Simulation summary

compound; space group; method; result
tetragonal Sc3MnRh4; P4/mmm, no. 123; DFT (r2SCAN); "interband ε2 (0.5 eV) 75; interband ε2 (0.75 eV) 67; interband ε2 (1 eV) 45; interband ε2 (1.25 eV) 33; interband ε2 (1.5 eV) 21; interband ε2 (2 eV) 12"
orthorhombic CaAg3In3; Pmmn, no. 59; DFT (r2SCAN); "interband ε2 (0.5 eV) 120; interband ε2 (0.75 eV) 78; interband ε2 (1 eV) 51; interband ε2 (1.25 eV) 35; interband ε2 (1.5 eV) 25; interband ε2 (2 eV) 15"
tetragonal Hf2TiZn5; I4/mmm, no. 139; DFT (r2SCAN); "interband ε2 (3 eV) 14; interband ε2 (5 eV) 10"
hexagonal MgTi4AlN2; P-6m2, no. 187; DFT (r2SCAN); "interband ε2 (3 eV) 12; interband ε2 (5 eV) 11"
trigonal AgPd2Te3; P-3m1, no. 164; DFT (r2SCAN); "interband ε2 (3 eV) 8.8; interband ε2 (5 eV) 5.8"
tetragonal Sr2Sc4As3O2; I4/mmm, no. 139; DFT (r2SCAN); "interband ε2 (3 eV) 4.7; interband ε2 (5 eV) 7.3"
orthorhombic Zr3SnS; Pnma, no. 62; DFT (r2SCAN); "interband ε2 (0.5 eV) 68; interband ε2 (0.75 eV) 52; interband ε2 (1 eV) 37; interband ε2 (1.25 eV) 31; interband ε2 (1.5 eV) 26; interband ε2 (2 eV) 20"
rhombohedral BaScF6; R-3m, no. 166; DFT (r2SCAN); "interband ε2 (0.5 eV) 7.2; interband ε2 (0.75 eV) 1.5; interband ε2 (1 eV) 1.1; interband ε2 (1.25 eV) 0.33; interband ε2 (1.5 eV) 0.13; interband ε2 (2 eV) 0.08"
tetragonal Y2Pt4In3Sn; P-4m2, no. 115; DFT (r2SCAN); "interband ε2 (0.5 eV) 71; interband ε2 (0.75 eV) 45; interband ε2 (1 eV) 36; interband ε2 (1.25 eV) 30; interband ε2 (1.5 eV) 26; interband ε2 (2 eV) 14"
orthorhombic Rh2As; Pnma, no. 62; DFT (r2SCAN); "interband ε2 (3 eV) 16; interband ε2 (5 eV) 9.5"
orthorhombic Mg54Ag17; Immm, no. 71; DFT (r2SCAN); "interband ε2 (0.5 eV) 126; interband ε2 (0.75 eV) 105; interband ε2 (1 eV) 87; interband ε2 (1.25 eV) 55; interband ε2 (1.5 eV) 33; interband ε2 (2 eV) 17"
Heusler Fe2VSi; -; DFT (r2SCAN); "interband ε2 (0.5 eV) 15; interband ε2 (0.75 eV) 19; interband ε2 (1 eV) 22; interband ε2 (1.25 eV) 23; interband ε2 (1.5 eV) 25; interband ε2 (2 eV) 28"
tetragonal BaPd4Si4; I4/m, no. 87; DFT (r2SCAN); "interband ε2 (0.5 eV) 24; interband ε2 (0.75 eV) 18; interband ε2 (1 eV) 11; interband ε2 (1.25 eV) 11; interband ε2 (1.5 eV) 12; interband ε2 (2 eV) 19"
V5Zn2C3; R-3m; DFT (r2SCAN); "interband ε2 (0.5 eV) 69; interband ε2 (0.75 eV) 47; interband ε2 (1 eV) 33; interband ε2 (1.25 eV) 33; interband ε2 (1.5 eV) 30; interband ε2 (2 eV) 23"
orthorhombic VWAl; Cmcm, no. 63; DFT (r2SCAN); "interband ε2 (3 eV) 19; interband ε2 (5 eV) 13"
hexagonal hafnium nitride; P63/mmc, no. 194; DFT (r2SCAN); "interband ε2 (0.5 eV) 14; interband ε2 (0.75 eV) 33; interband ε2 (1 eV) 33; interband ε2 (1.25 eV) 29; interband ε2 (1.5 eV) 29; interband ε2 (2 eV) 30"